First-principles data

According to derived from the RPA on formation and cohesion (on PBEsol's orbitals), YHg (space group Pm-3m) has a RPA formation energy of the compound per Hg atom of -1.26 eV.